{"compound": "trigonal yttrium oxyfluoride", "system": "Si(O) defect", "method": "r2SCAN with HSE06 band edges", "remark": "an unsure finite-size correction", "zero phonon line (hole capture at charge +2) [eV]": 3.66, "relaxation energy (hole capture at charge +2) [eV]": 1.27, "mean phonon energy (hole capture at charge +2) [meV]": 59, "lower bound on the Huang Rhys factor (hole capture at charge +2)": 21.6, "classical barrier to nonradiative capture (hole capture at charge +2) [eV]": 1.14, "emission width at 300 K (hole capture at charge +2) [eV]": 0.71}
{"compound": "an O vacancy in amorphous In-Ga oxide (In:Ga = 1:1)", "system": "mean over samples", "method": "DD-PBE0 + transition-state theory with r2SCAN prefactors", "remark": "a learned potential made the glass; not checked against measurements", "log10 of the defect's diffusivity in cm²/s (charge +2, at 100 °C)": -20.8, "log10 of the defect's diffusivity in cm²/s (charge +2, at 200 °C)": -16.7, "log10 of the defect's diffusivity in cm²/s (charge +2, at 300 °C)": -14.1, "log10 of the defect's diffusivity in cm²/s (charge +2, at 400 °C)": -12.2}
{"compound": "decomposition of surface-bound CH₃CH₂C to surface-bound CH₃CHC and hydrogen adatom on Ir(211)", "method": "rev-vdW-DF2", "C-H distance in the transition state (breaking bond) [Å]": 1.48, "magnitude of the transition state's imaginary frequency (rigid slab) [cm-1]": 693, "net Bader charge on the adsorbate in the transition state [e]": -0.25, "zero-point correction to the forward barrier [eV]": -0.13}
{"compound": "melt-quenched amorphous InGaZnO₄ (quench rate 270 K/ps)", "system": "O atom (bonded to 2 In and 1 Zn at 1.93 to 2.13 Å), pristine, quenched model 6", "method": "HSE06 on r2SCAN geometries", "remark": "such values missed their lab check; a learned potential made the glass", "quadrupole coupling C_Q of ¹⁷O [MHz]": 3.86}
{"compound": "gas-phase reaction MoH2Cp2 + SiH3OSiOSiH3 → MoH(SiH(OSiH3)2)Cp2", "system": "second reactant: a molecular model of a twofold Si, which is a silylene; surface modeled: silica", "method": "transition-state theory with Eckart tunneling on PBE0-D3(BJ)//ωB97X-D3(BJ)", "remark": "not checked against measurements", "log10 of the rate constant in cm³ molecule⁻¹ s⁻¹ (100 °C, high-pressure limit)": -14.3, "log10 of the rate constant in cm³ molecule⁻¹ s⁻¹ (200 °C, high-pressure limit)": -14.6, "log10 of the rate constant in cm³ molecule⁻¹ s⁻¹ (300 °C, high-pressure limit)": -14.8, "log10 of the rate constant in cm³ molecule⁻¹ s⁻¹ (400 °C, high-pressure limit)": -14.9}
{"compound": "gas-phase NH₃ activation by Ru(CO)₃ through oxidative addition to yield RuH(NH₂)(CO)₃", "method": "CCSD(T)//ωB97X-D3(BJ)", "remark": "the same calculation in ωB97M-V missed its lab check on activation energies; its basis overbinds saddles with such heavy atoms, so the barrier is probably too low", "activation enthalpy at 298 K (from separated reactants, singlet path) [kJ/mol]": -39.6}
{"compound": "the reaction Ti(CH3CH(CH3)O)4* → Ti(CH3CH(CH3)O)3* + CH3CH(CH3)O* on Si-terminated C54-TiSi2(111) precovered with 17.6 Ti per nm²", "system": "1.82 nm² cell", "method": "r2SCAN+rVV10//rev-vdW-DF2", "remark": "the same calculation in rev-vdW-DF2 missed its lab check on clean surfaces' barriers; may include the slab's own magnetism; only an estimate, as no saddle converged", "energy of the transition state relative to the gas-phase reactant [eV]": -5.46, "energy of the transition state less that on the clean surface, both relative to the gas [eV]": -4.84}
{"compound": "CoCl₂(TMEDA)/SiH₃CH₃ thermal ALD process for CoSi on CoSi(100) with mixed Co/Si termination", "system": "doses: 10 Pa for 2 s then 100 Pa for 10 s, with 5 s purges, tmeda: tetramethylethylenediamine", "method": "a mean-field microkinetic model on optB88-vdW//rev-vdW-DF2 (worse than guessing on published processes)", "remark": "this model missed its lab check; growth from the precursor alone may be false; the precursor already loosens a ligand as it lands; the model has no sink for the precursor's carbon, so any that stays limits growth; some by-products' volatility is assumed; no growth of CoSi; that may be false, as this functional puts deposition too far uphill", "net Co growth per cycle (100 °C) [atoms/nm²]": 0.037, "net Si growth per cycle (100 °C) [atoms/nm²]": 0.074}